Task: estimate the DFT-PBEsol result for anticotunnite Cs2Se.
Answer: volume 42 Å³/atom

Task: estimate the RPBE result for a (11-20) slab of trigonal ordered Hg0.5Zn0.5S (P3m1, No. 156) (film thickness 7.9 Å) (remark: doubtful: it includes the strain energy of another functional's geometry).
Answer: surface energy 0.1 J/m2

Q: What does DFT-PBEsol give for a (111) slab of cubic Co3Fe (Pm-3m, No. 221) (film thickness 4.0 Å)?
A: The spin polarisation near the Fermi level is -79.52 % and the largest spin moment on one atom is 2.665 μB.

Q: What does DFT-r2SCAN give for boron substituting for carbon (B_C) (site 1 of 2) in hexagonal Ti6AlSiC4 (P-6m2, No. 187) (1 out of 16)?
A: The lattice constant a is 3.076 Å, the lattice constant c is 18.17 Å, the mean distance from the doped site to its 6 nearest neighbours is 2.177 Å and the change in volume per atom is 0.630 %.

Task: estimate the DFT-PBE result for a (010) slab of α-ZrSi (film thickness 3.8 Å).
Answer: density of states within about 0.2 eV of the Fermi level 0.593 states/eV per atom

Q: What does DFT-PBEsol give for a (110) slab of rock-salt NiH (film thickness 11.7 Å)?
A: The density of states within about 0.2 eV of the Fermi level is 0.537 states/eV per atom.

Q: What does DFT-PBEsol give for a neutral germanium-site vacancy (V_Ge) (site 4 of 5) in monoclinic ordered Sn0.5Ge2.5N4 (Pm, No. 6) (supercell of 28 atoms)?
A: The net spin moment of the cell is 4 μB and the largest spin moment on one atom is 0.589 μB.

Q: What does HSE06@PBE give for monoclinic In2S3 (Cc, No. 9)?
A: The calculated widest gap near the Fermi level is 2.518 eV and the calculated gap between filled and empty levels is 2.518 eV.
As measured, In2S3 (I41/amd) has a band gap of 2.1 eV.

Task: estimate the DFT-r2SCAN result for a (11-20) slab of rhombohedral ordered AlP0.8As0.2 (R3m, No. 160) (film thickness 7.8 Å).
Answer: ionization energy 5.9 eV

Task: estimate the MACE-MPA-0 (machine-learned potential) result for gallium substituting for silicon (Ga_Si) (next to 4 Co, 2 Ni and 2 Si) in orthorhombic CoNiSi2 (Pmc21, No. 26) (1 out of 16).
Answer: substitution energy 0.8 eV

Task: estimate the DFT (LDA) result for a neutral B vacancy in BN (Fmm2) (24-atom cell) (remark: doubtful: the moment doesn't fit the electron count, so bands are partly filled on this k-mesh).
Answer: net spin moment of the cell 2.557 μB and largest spin moment on one atom 0.682 μB

Q: What does DFT-PBEsol give for orthorhombic ordered W0.5Mo0.5 (Pmm2, No. 25)?
A: The lattice constant a is 4.444 Å, the lattice constant b is 4.445 Å and the lattice constant c is 6.284 Å.

Task: estimate the DFT-PBE result for a (110) slab of B2 YCu (film thickness 14.5 Å).
Answer: surface energy 1.1 J/m2

Q: What does DFT-PBEsol give for bismuth substituting for silicon (Bi_Si) (site 4 of 5) in monoclinic Si5C3 (Pm, No. 6) (1 out of 20)?
A: The substitution energy is 3.6 eV.

Task: estimate the DFT-PBE result for orthorhombic TaIrSi2 (Pmn21, No. 31).
Answer: energy of formation -0.4 eV/atom

Q: What does DFT-PBEsol give for CdCl2-type NiI2 (remark: not the ground state)?
A: The net moment is 0.7 μB/atom.

Q: What does DFT-r2SCAN give for rhombohedral Be3ZnS2Te2 (R3m, No. 160)?
A: The energy of formation is -0.7 eV/atom.

Task: estimate the mBJ result for silicon substituting for indium (Si_In) in orthorhombic InTaO4 (Cmmm, No. 65) (+2% biaxial strain in the (100) plane ({110} in the parent tetragonal cell), 1/4 doping).
Answer: net spin moment of the cell 1 μB and largest spin moment on one atom 0.424 μB

Q: What does DFT-PBE give for the (001) surface of HfTi2V2N5 (Immm) (7.5 Å film)?
A: The density of states within about 0.2 eV of the Fermi level is 0.647 states/eV per atom.

Task: estimate the AM05 result for vanadium substituting for chromium in tetragonal CrSi2 (I4/mmm, No. 139) (1 out of 9) (remark: doubtful: it includes the strain energy of another functional's geometry).
Answer: substitution energy -0.1 eV

Task: estimate the DFT-r2SCAN result for a neutral selenium-on-phosphorus antisite defect (Se_P) in monoclinic AlPSe4 (C2, No. 5) (supercell of 36 atoms).
Answer: calculated widest gap near the Fermi level 1.058 eV and calculated gap between filled and empty levels 0.341 eV

Q: What does DFT (LDA) give for silver substituting for magnesium (Ag_Mg) in β-MgCl2 (P-3m1, No. 164) (1 out of 9) (remark: doubtful: it includes the strain energy of another functional's geometry)?
A: The substitution energy is 5.1 eV.

Q: What does rSCAN give for a (11-20) slab of trigonal ordered In0.5Al0.5Sb (P3m1, No. 156) (film thickness 8.9 Å)?
A: The ionization energy is 5.2 eV.

Q: What does RPBE give for monoclinic SnPbSi4Ge6 (C2, No. 5) (remark: doubtful: it includes the strain energy of another functional's geometry)?
A: The energy of formation is 0.1 eV/atom.